Calculations on a Sb substitutional on Si in zircon-type ZrSiO4 (1 in every 6 substituted) with WC (remark: doubtful) yield a net spin moment of the cell of 0.373 μB and a largest spin moment on one atom of 0.102 μB.